[r2SCAN with HSE06 band edges] ZrO2 (zirconium dioxide) [No. 137], B interstitial, with the pure elements as reservoirs (remark: a lower state may be missing; not checked against measurements): formation energy with Fermi level in mid gap = -1.31 eV, most stable charge with Fermi level in mid gap = 3 e
[r2SCAN+rVV10] wurtzite GaN with a Sc cation site fraction of 16.7% and every dopant column along c fully occupied, stress-free, Ga40Sc8N48 cell, single domain (remark: this method missed its lab check): piezoelectric constant d33 = 5.5 pm/V, piezoelectric constant d31 = -2.4 pm/V, piezoelectric constant d15 = -3.4 pm/V, piezoelectric constant d33,f of a clamped film (along c) = 3.78 pm/V
[PBEsol on r2SCAN geometries] amorphous HfO2 between TiN(001) electrodes with 5.2 more O per nm², model's 24 Hf atoms bonded to seven O in the amorphous HfO2 in a stack (remark: atoms' shifts narrowly missed their lab check; one small model of the interface; the stack has a lower, rebuilt form; the shift's zero is unsure by a few tenths of an eV; the frozen core made Hf's shifts 21% too large in test molecules): mean initial-state Hf 4f binding-energy shift (relative to the mean line 3 to 5.5 Å from the metal in the amorphous HfO2) = -0.18 eV, lowest initial-state Hf 4f binding-energy shift (relative to the mean line 3 to 5.5 Å from the metal in the amorphous HfO2) = -0.82 eV, highest initial-state Hf 4f binding-energy shift (relative to the mean line 3 to 5.5 Å from the metal in the amorphous HfO2) = 0.11 eV
[r²SCAN] a-In–Ga–Zn–O with cation ratio In:Ga:Zn = 1:3:6, Zn atom (bonded to 5 O; 3.56 Å from the defect) at an O vacancy holding one H (charge +1; as H on metal; the missing O was bonded to 1 In, 1 Ga and 2 Zn; nearest metals Ga at 1.9 Å, Zn at 2.0 Å, Zn at 2.4 Å, In at 2.8 Å and Zn at 3.6 Å) (remark: not checked against measurements; a learned potential made the glass; without the cell's charged background, about 0.2 eV higher per unit of positive charge; with the core hole its sign may differ): initial-state Zn 1s binding-energy shift (relative to its element's mean in the defect-free film) = 0.16 eV, initial-state Zn 1s binding-energy shift (relative to the same atom without the defect) = 0.06 eV
[ωB97M-V//ωB97X-D3(BJ)] gas-phase dissociation AlCpH2⁺ → AlH2 + Cp⁺ (remark: not checked against measurements): dissociation energy at 0 K = 3.58 eV
[r2SCAN+rVV10] Al(111) + 3.6 N/nm² (adsorbed on the bare surface), reaction 1/2 N2(g) → N(surface), 0.83 nm² cell (remark: this method missed its lab check; a rebuilt layer, which a real surface needn't reach): mean reaction energy (from zero up to this coverage) = -1.70 eV, mean reaction energy (from 1.2 per nm² up to this coverage) = -1.85 eV
[DD-PBE0 on HSE06 geometries] zircon-type hafnium orthosilicate, defect pair of a vacancy on the O sublattice and a vacancy on the O sublattice, charge +1, spin 1/2, about C2v symmetry, nucleus: Hf with 6 O at 2.09 to 2.21 Å, 2.93 Å from the atom with the most spin (remark: hardly checked against measurements for such a metal; the orbital term is left out, and may be large; the isotropic part lacks core polarization): isotropic ¹⁷⁷Hf hyperfine coupling a = -31.8 MHz, axial ¹⁷⁷Hf hyperfine coupling b (A∥ = a + 2b) = 3.12 MHz
[rev-vdW-DF2//r2SCAN+rVV10] 4H-polytype SiC, (000-1) surface with bilayer steps, remaining dangling bonds terminated by H, reaction SiH3CH3(g) → SiH2CH3* + H* (dissociative adsorption; SiH2CH3 goes to the C atom and H to the Si atom) at an atom of a step's edge and a top atom bonded to it (bare Si and bare C), 2.62 nm² cell (remark: not checked against measurements): adsorption energy before reaction (negative if bound) = -0.45 eV, reaction energy (from the separated reactants to the product) = -2.99 eV
[scalar-relativistic LDA] neutral Al atom interacting with a neutral Kr atom in vacuum, lowest electronic state found, classical scattering by the repulsive part of the potential, by centre-of-mass energy (remark: not checked against measurements): momentum-transfer cross section (at 100 eV) = 3.74 Å², momentum-transfer cross section (at 300 eV) = 2.04 Å², momentum-transfer cross section (at 1000 eV) = 0.995 Å², momentum-transfer cross section (at 3000 eV) = 0.455 Å²
[transition-state theory on rev-vdW-DF2//r2SCAN+rVV10] bare (0001) face of ruthenium, (dimethylamino)dimethyl(octyl)silane adsorbed, 1.57 nm² cell (remark: this method missed its lab check on desorption; crowded by its periodic images): Arrhenius activation energy of molecular desorption (250 °C) = 1.95 eV, log10 of the rate constant of molecular desorption in s⁻¹ (150 °C) = -1.7, log10 of the rate constant of molecular desorption in s⁻¹ (250 °C) = 2.8, log10 of the rate constant of molecular desorption in s⁻¹ (350 °C) = 5.8, log10 of the rate constant of molecular desorption in s⁻¹ (450 °C) = 7.9
[r2SCAN+rVV10 on r2SCAN geometries] RuAl [Pm-3m], cleavage on the (211) plane, cut between atomic planes 1.22 Å apart, with Ru and Al outermost on both sides (remark: not checked against measurements; r2SCAN probably overstates the clean faces' magnetism): relaxed work of separation (both faces together, in the 1×1 cell) = 6.07 J/m², rigid work of separation (both faces together, unrelaxed) = 6.27 J/m², peak traction (in rigid separation, estimated at r2SCAN's peak opening) = 36.5 GPa
[r2SCAN+rVV10] mono-F-terminated Si(100)-(2×1) (one F bonded to each dimer atom), etch step (*Ge)(*Si)(*SiF)SiF + F2(g) → (*Ge)(*Si)SiF2 + *SiF2 (F2 breaking the Si-Si dimer bond; Ge in place of one of the site's Si neighbours), 1.18 nm² cell: zero-point correction to the reaction energy (from the separated reactants to the product) = 0.09 eV
[HSE06 on r2SCAN geometries] a-In–Ga–Zn–O with cation ratio In:Ga:Zn = 5:1:3, In atom (bonded to 5 O; 3.36 Å from the defect) at an O vacancy holding two H (charge 0; as two H on metals; the missing O was bonded to 3 In and 1 Zn; nearest metals In at 1.9 Å, In at 2.5 Å, In at 2.5 Å, Zn at 2.6 Å and In at 3.6 Å) (remark: such values missed their lab check, which had only other elements; a learned potential made the glass): quadrupole coupling C_Q of ¹¹⁵In = 388 MHz
[PBEsol with a finer k-mesh on r2SCAN+rVV10 geometries] short-circuited TiN(111)/wz-Al0.67Sc0.33N(0001)/TiN(111) heterostructure with each electrode terminated by its Ti plane, 8 cation planes thick, ordered alloy with zigzag chains of the rarer cation, rock-salt TiN strained to fit the film, abrupt single-domain model, with 2/3 N added for each outermost cation at its top interface, at the bottom electrode (remark: the same calculation in r2SCAN+rVV10 missed its lab check; the electrode is strained by up to 5.6%; an electrode reconstructed; includes any change in the interface's bonding): change in the electron barrier on polarization switching (pointing away from the electrode minus toward it) = -0.97 eV
[r²SCAN] Pca21-phase ZrO2 with germanium on 6.25% of its cation sites and charge-uncompensated vacancies on 1.56% of its O sites, stress-free, one quasi-random Zr30Ge2O63 cell, uniform polarization reversal with oxygen crossing the cation planes, through Pbcm (remark: the same calculation in r2SCAN+rVV10 missed its lab check; real films switch at far lower fields): intrinsic coercive field from the path's steepest slope (forward) = 14.9 MV/cm, intrinsic coercive field from the path's steepest slope (backward) = 15.6 MV/cm
[rev-vdW-DF2//r2SCAN+rVV10] CF4 adsorbed on bare Cu2O(111), coverage 0.81 per nm², intact (remark: not checked against measurements; the surface is metastable, as it has a lower form): adsorption energy (negative if bound) = -0.14 eV